We ran DFT-r2SCAN on a neutral Se vacancy in CuAlSnSe4 (I-4) and found that its ΔM_tot per vacancy is 0.00 μB.
When NiNb3Si3 (C2/m, monoclinic) is calculated with DFT-PBEsol, the cell volume per atom is 14 Å³ per atom.
When Ni3Co8 (112) (C2/m, monoclinic) is calculated with DFT-r2SCAN, the surface formation energy is 2.5 J/m^2.
We ran DFT-r2SCAN on ReNb2Ta3 (Cmmm, orthorhombic) and found that its ΔH_f is -0.2 eV per atom.
When alpha-LiAlH4 (P21/c) is calculated with DFT-HSE06, the computed E_g^dir is 6.05 eV, the crystal density is 0.93 g/cm³ and the decomposition energy (negative if stable) is 20 meV atom⁻¹. As measured, LiAlH4 (P21/c) has a density of 0.917 g/cm³ (monoclinic).
When Nb2Hf2C3 (10-17) (R-3m, rhombohedral) is calculated with DFT-PBEsol, the electron work function is 4.0 eV.
When MnZrO3 (R3c) is calculated with r²SCAN+U, the computed E_g^dir is 3.65 eV.
When Ir2SrO6 (10-11) (P-31m, trigonal) is calculated with DFT-r2SCAN, the IP is 5.3 eV.
We ran r²SCAN+rVV10 on HfNi2Sb (10-13) (P63/mmc, hexagonal) (no spin) and found that its surface formation energy is 2.0 J/m^2.
When VTiN (001) (P4/nmm, tetragonal) is calculated with DFT-r2SCAN, the electron work function is 3.3 eV.
When Zr2Hf2N3 (201) (C2/m, monoclinic) is calculated with r²SCAN+rVV10, the surface formation energy is 2.2 J/m^2.
When IrGe (Pnma) is calculated with DFT-r2SCAN, the Wulff shape elongation is 1.13, the ECS flatness is 1.12, the percentage of total facet area from the dominant form in the equilibrium morphology is 36 %, the weighted surface energy γ̄ (Wulff shape) is 1.617 J/m^2, the ΔE_f (5 nm particle) is -0.132 eV per atom and the sphericity of the Wulff shape is 0.93.